Computed values

## bare Cu(111) versus methylated amorphous SiO2 (SiOCH model) with 2.8 Si-CH3 per nm² and 1.4 OH per nm², initial uptake of bis(ethylcyclopentadienyl)ruthenium after the inhibitor hexafluoroacetylacetone (enol) (100 Pa; a full layer wherever it stays), p_precursor = 10 Pa
transition-state theory on rev-vdW-DF2//r2SCAN+rVV10 (no better than guessing on published processes) results
remark: this method missed its lab check on sticking probabilities; first steps on ideal surfaces, not a film's selectivity; one patch of a glass that a learned potential made; the limits are for a further step that takes 1 s or no time; the slab may have a lower form; this approach missed its lab check on selectivity; uptake on Cu(111) may be too high; uptake on SiOCH may be too high
lower bound on log10(r_uptake on Cu(111) / r_uptake on SiOCH) at 150 °C: 12.1
lower bound on log10(r_uptake on Cu(111) / r_uptake on SiOCH) at 250 °C: 11.2
lower bound on log10(r_uptake on Cu(111) / r_uptake on SiOCH) at 350 °C: 8.9
upper estimate of log10 of the uptake rate on Cu(111) relative to SiOCH at 150 °C: 17.2
upper estimate of log10 of the uptake rate on Cu(111) relative to SiOCH at 250 °C: 13.0
upper estimate of log10 of the uptake rate on Cu(111) relative to SiOCH at 350 °C: 10.4